Calculated properties

PBE predicts that trigonal GeS2Te2W in No. 156 (remark: doubtful: it includes the strain energy of another functional's geometry) has a formation energy of -0.11 eV per atom.
PW91 predicts that orthorhombic CrNbO4 (chromium niobium oxide) in No. 65 (remark: doubtful: it includes the strain energy of another functional's geometry) has a formation energy of -2.41 eV per atom.
PBE+U predicts that orthorhombic GdCo8P5 (gadolinium cobalt phosphide) in No. 59 has a formation energy of -0.72 eV per atom.
r²SCAN+D3(BJ) gives tetragonal LiCuH2 (lithium copper hydride) in No. 122 (remark: doubtful: it includes the strain energy of another functional's geometry) a formation energy of -0.23 eV per atom.
MACE-MPA-0 (machine-learned potential) predicts that delafossite AgAlO2 in No. 166 has a formation energy of -2.09 eV per atom.
r²SCAN+rVV10 predicts that trigonal Re2S3Se in No. 156 has a formation energy of -0.33 eV per atom.
PBEsol gives tetragonal Li2CaTa2O7 (lithium calcium tantalum oxide) in No. 139 a formation energy of -2.86 eV per atom.
r²SCAN gives monoclinic Al2AsGaSb2 in No. 8 (remark: doubtful: it includes the strain energy of another functional's geometry) a formation energy of -0.33 eV per atom.
MACE-MPA-0 (machine-learned potential) gives orthorhombic Fe-Co-Ni compound Fe2CoNi in No. 47 a formation energy of 0.00 eV per atom.
r²SCAN gives In3PAs2 in C2221 a formation energy of -0.38 eV per atom.
PET-OMat-S (machine-learned potential) predicts that rhombohedral Co-Ni compound CoNi3 in No. 166 has a formation energy of 0.00 eV per atom.
PBE gives tetragonal MnHgS2 (manganese mercury sulfide) in No. 115 (remark: not the ground state) a formation energy of -0.35 eV per atom.